Calculations on the (001) surface of Zr3CuN in Cmcm with DFT (r2SCAN) yield a surface energy σ of 2.10 J/m^2.
With DFT (r2SCAN), we obtain for the (101) facet of tetragonal Li$_{6}$MgTe$_{4}$ in P4$_{2}$/nmc a surface energy σ of 0.34 J/m^2.
With r2SCAN+rVV10, we obtain for the (10$\bar{1}$0) facet of rhombohedral Pt$_{3}$Te$_{8}$ in R$\bar{3}$ a surface energy σ of 0.45 J/m^2.
Calculations on the (01-11) surface of Ca3Th3F16 in P321 with r2SCAN+rVV10 yield a surface energy σ of 0.76 J/m^2.